Computed values

1. Mg3Ru3Ga2B [#189]: r2SCAN optical reflectivity R at 450 nm 44 %, optical reflectivity R at 550 nm 49 %, optical reflectivity R at 633 nm 52 %, optical reflectivity R at 650 nm 53 %
2. MgInBi [Pnma]: r²SCAN+rVV10 optical reflectivity R at 450 nm 59 %, optical reflectivity R at 550 nm 62 %, optical reflectivity R at 633 nm 63 %, optical reflectivity R at 650 nm 63 %
3. Y2GaSn [#11]: r2SCAN optical reflectivity R at 450 nm 42 %, optical reflectivity R at 550 nm 44 %, optical reflectivity R at 633 nm 41 %, optical reflectivity R at 650 nm 41 %
4. YMg3Pd2 [#71]: r2SCAN optical reflectivity R at 450 nm 57 %, optical reflectivity R at 550 nm 68 %, optical reflectivity R at 633 nm 68 %, optical reflectivity R at 650 nm 68 %
5. La3PtZn3 [#44]: r2SCAN optical reflectivity R at 450 nm 48 %, optical reflectivity R at 550 nm 60 %, optical reflectivity R at 633 nm 61 %, optical reflectivity R at 650 nm 62 %
6. Ta2RhCu [#99]: r2SCAN optical reflectivity R at 450 nm 56 %, optical reflectivity R at 550 nm 55 %, optical reflectivity R at 633 nm 47 %, optical reflectivity R at 650 nm 48 %
7. Sc6RhIn5 [#65]: r2SCAN optical reflectivity R at 450 nm 48 %, optical reflectivity R at 550 nm 49 %, optical reflectivity R at 633 nm 52 %, optical reflectivity R at 650 nm 52 %
8. SrAg2InAl [#44]: r2SCAN optical reflectivity R at 450 nm 64 %, optical reflectivity R at 550 nm 69 %, optical reflectivity R at 633 nm 69 %, optical reflectivity R at 650 nm 68 %